Computed values

Within r2SCAN+rVV10, a surface Ru atom (bonded to 6 Al and 4 Ru, and to 2 C of the adsorbate; 0.2 Å above the adsorbate-free surface's top heavy atom) beside reacted tricarbonyl(2,3-dimethylbutadiene)ruthenium (split into C8H10O2Ru (on Al and Ru) and CO (on Ru)) on clean RuAl(110) surface (surface coverage 1.00 nm⁻²) (remark: other products may be lower) is found to have a shortest Ru–Al bond of 2.60 Å, a maximum Ru–Al bond length of 2.78 Å, a smallest bond length d(Ru–Ru) of 2.92 Å, a maximum Ru–Ru bond length of 3.16 Å, a shortest Ru–C bond length to the adsorbate of 1.98 Å and a distance from Ru to its farthest bonded C neighbour in the adsorbate of 2.12 Å.